Calculated properties

delta′-dititanium nitride (space group I4_1/amd), biaxially strained by -0.8% in the (001) plane by PBEsol → DOS within ~0.2 eV of EF 0.398 states/eV per atom, strain energy Es 2.517 meV/atom, mean in-plane stress σ∥ (positive = tensile) -4.113 GPa